DFT results

Calculations on Hf12Te3S [P1] with DFT (r2SCAN) yield a mean distance from S to its 9 nearest neighbours of 2.790 Å.